Computed values

Formula & Symmetry & Functional & Result \\
\hline
TiCr & P21/m & r2SCAN & average QTAIM atomic volume of Ti 12.1 Å3; average QTAIM atomic volume of Cr 17.6 Å3 \\
Ag1 Ru1 Sc2 & P4/mmm, #123 & r2SCAN & average QTAIM atomic volume of Sc 11.1 Å3; average QTAIM atomic volume of Ru 24.9 Å3; average QTAIM atomic volume of Ag 25.7 Å3 \\
TiNb3In & C2/m & r2SCAN & average QTAIM atomic volume of Ti 12.2 Å3; average QTAIM atomic volume of Nb 19.5 Å3; average QTAIM atomic volume of In 21.8 Å3 \\
VW2B2 & P4/mbm & r2SCAN & average QTAIM atomic volume of V 8.9 Å3; average QTAIM atomic volume of W 13.6 Å3; average QTAIM atomic volume of B 9.0 Å3 \\
LaY2Ag & P4/mmm & r2SCAN & average QTAIM atomic volume of La 37.2 Å3; average QTAIM atomic volume of Y 23.4 Å3; average QTAIM atomic volume of Ag 33.5 Å3 \\
Na8 Sb4 Si1 & Fd-3m, #227 & r2SCAN+rVV10 & average QTAIM atomic volume of Na 11.5 Å3; average QTAIM atomic volume of Si 20.6 Å3; average QTAIM atomic volume of Sb 63.3 Å3 \\
Al5 Cu5 Sr2 & Amm2, #38 & r2SCAN & average QTAIM atomic volume of Sr 19.9 Å3; average QTAIM atomic volume of Cu 23.5 Å3; average QTAIM atomic volume of Al 12.4 Å3 \\
FrAsCl6 & C2/c & r2SCAN+rVV10 & average QTAIM atomic volume of Fr 40.1 Å3; average QTAIM atomic volume of As 9.6 Å3; average QTAIM atomic volume of Cl 29.5 Å3 \\
Pt3 Rh1 Si4 Zr2 & P-4m2, #115 & r2SCAN & average QTAIM atomic volume of Zr 14.1 Å3; average QTAIM atomic volume of Rh 16.5 Å3; average QTAIM atomic volume of Pt 23.4 Å3; average QTAIM atomic volume of Si 11.0 Å3 \\
Ag8 Au2 Pt1 & Immm, #71 & r2SCAN & average QTAIM atomic volume of Pt 19.9 Å3; average QTAIM atomic volume of Ag 17.1 Å3; average QTAIM atomic volume of Au 19.8 Å3 \\
Cr2Rh3Ir3 & P-6m2 & r2SCAN & average QTAIM atomic volume of Cr 9.1 Å3; average QTAIM atomic volume of Rh 14.2 Å3; average QTAIM atomic volume of Ir 16.0 Å3 \\
Ag1 Ba3 Sn1 & P21/m, #11 & r2SCAN & average QTAIM atomic volume of Ba 35.0 Å3; average QTAIM atomic volume of Ag 36.7 Å3; average QTAIM atomic volume of Sn 62.4 Å3 \\